First-principles data

Fr2ScInCl6 (Fm-3m), neutral Cl vacancy, 30-atom cell, from the pure elements | DFT (r2SCAN) | ΔE_f 3.93 eV
AsSe2 (C2/m) | B1WC | calculated band-gap energy 1.18 eV
Na₂Ca₂C₃O₉ (Amm2), germanium atom occupying a carbon lattice site (site 1 of 2), substituted fraction x = 1/6 | MS0 (remark: doubtful: it includes the strain energy of another functional's geometry) | ΔE_sub 1.31 eV
V₅RhPt₄ (P4/mmm) | DFT-PBEsol | lowest optical phonon frequency at Γ (imaginary shown as negative) 53.60 cm⁻¹